Computed values

CrRuFeGa in No. 216, lattice fixed to that of CrRuFeAl | r²SCAN (remark: doubtful: two programs disagree under PBEsol) | k at 589 nm: 3.944
CuCd2GaS4 in Pmn21 | evGW@r²SCAN (remark: doubtful) | k at 589 nm: 0.235
orthorhombic SiS2 in No. 72, (010) plane strained biaxially by -1.5% | RS-DDH | k at 589 nm: 0.000
FeTi2Si2 in No. 12 | r²SCAN (remark: doubtful: two programs disagree under PBEsol) | k at 589 nm: 3.105
β-NiC2O4 | r²SCANh | k at 589 nm: 0.000
Ca2MoO4 in Cmce, at 8 GPa | PBEsol | k at 589 nm: 0.141 | real refractive index (193 nm): 2.024 | k at 193 nm: 0.648
Ca4Al2Ge2AsP in No. 6, lattice fixed to that of Sr4Al2Ge2AsP | r²SCAN (remark: doubtful) | k at 589 nm: 1.384
SrRhHgGa2 in No. 123 | r²SCAN (remark: doubtful: two programs disagree under PBEsol) | k at 589 nm: 2.483
Ag4C4N4Te3S in Pm, +1.5% biaxial strain in the (001) plane | evGW0@r²SCAN (remark: doubtful) | k at 589 nm: 0.000
CrAs in No. 109 | PBEsol (remark: doubtful: two programs disagree under PBEsol) | k at 589 nm: 2.383
Rh5GaAs in No. 123 | r²SCAN (remark: doubtful: two programs disagree under PBEsol) | k at 589 nm: 4.168 | real refractive index (193 nm): 1.424
Zn8SeTe7 in No. 25, strained +1.2% in shear between [100] and [001] | TPSSh (remark: doubtful) | k at 589 nm: 0.060 | k at 193 nm: 2.163